## TiAgIn [P63/mmc, #194], (11-20) face, 9.3 Å thick layer
DFT-PBEsol results
work function Φ: 4.52 eV

## YAgSnTe3 [P21/m, #11], (110) face, 7.6 Å thick layer
hybrid DFT (HSE06) results
mean nearest-neighbor separation: 2.863 Å
slab thickness d between the centres of the outermost atoms: 6.874 Å
closest atom–atom distance: 2.722 Å

## BaPbCl4 [P4/mmm], (101) surface, 4.1 Å film
DFT (r2SCAN) results
γ_surf: 0.22 J/m^2

## In2Te2S3 [C2/m, #12]
r2SCAN0 results
remark: doubtful: it includes the strain energy of another functional's geometry
alloy formation enthalpy from the C2/m parent compounds In2Te5 and In2S5: -32.99 meV atom⁻¹